DFT results

α-quartz O₂Si [P3₂21], boron–sulfur defect pair (B_Si–S_O), charge +2, spin 1/2, about C1 symmetry, nucleus: S with 1 O at 1.58 Å and 1 Si at 2.36 Å, part of the defect and with the most spin | DD-PBE0 on HSE06 geometries (remark: the isotropic part lacks core polarization) | isotropic ³³S hyperfine constant 47.9 MHz | anisotropic ³³S hyperfine parameter b (A∥ = a + 2b) 82.8 MHz